Computed values

Task: estimate the harmonic transition-state theory on r2SCAN+rVV10//rev-vdW-DF2 result for the reaction Rh(PF3)* → Rh* + PF3* on Rh(111) precovered with 6.0 P per nm² (1.01 nm² cell) (remark: the same calculation in rev-vdW-DF2 missed its lab check on clean surfaces' barriers; the surface itself rearranges; the barrier may be too high, as the path starts above the reactants' lowest state; the slab's lower magnetic state isn't used).
Answer: log10 of the backward rate constant in s⁻¹ (300 °C, per site at unit coverages) 5.0

Q: What does r2SCAN+rVV10 give for the reaction H* + H* → H2(g) (recombinative desorption) at two bonded surface atoms (Ga-H and N-H) on otherwise clean GaN(10-10) having one silicon atom in the nearest like top site not bonded to the site (slab model with a 1.32 nm² lateral cell)?
A: The zero-point correction to the activation barrier is -0.15 eV and the zero-point correction to the reaction energy (to the separated products) is -0.24 eV.